Calculated properties

With PBEsol, we obtain for trigonal CrMo2N4Ti (space group P-3m1) a heat of formation of -0.90 eV/atom.

Calculations on W3ReS8 (space group P-6m2) (+1.5% biaxial strain in the (0001) plane) with r2SCAN+D3(BJ) yield a lattice constant a of 3.227 angstrom, a c of 24.43 angstrom, a density of 7.492 g/cm³, a mean nearest-neighbour (NN) spacing of 2.409 angstrom, a min. S–1NN distance of 2.379 angstrom and a longest S–neighbour distance in the first coordination sphere of 2.419 angstrom.

Calculations on rhombohedral Br6CaInPbTl (space group R3) with HSE06 (remark: doubtful) yield an electron effective mass of 0.74 m_0.

With PBEsol, we obtain for orthorhombic HfSi4Ta2Ti (space group Pmmm) an electronic density of states near the Fermi level (within about 0.2 eV) of 0.508 states/eV per atom.

Calculations on hexagonal Cu6GePd (space group P-6m2) with SCAN (remark: doubtful: it includes the strain energy of another functional's geometry) yield a heat of formation of -0.08 eV/atom.

With r2SCAN, we obtain for V5CoSi2 (space group P-4m2) (+3.6% uniaxial strain along [110]) an average transverse strain of -0.800 %.

Calculations on orthorhombic NbTi5 (space group Amm2) with vdW-DF-C09 (remark: doubtful: it includes the strain energy of another functional's geometry) yield a heat of formation of 0.05 eV/atom.

Calculations on monoclinic NaO8P3 (space group C2/m) with r2SCAN yield a ⟨d⟩ from the Na site to its 2 NNs of 2.404 angstrom.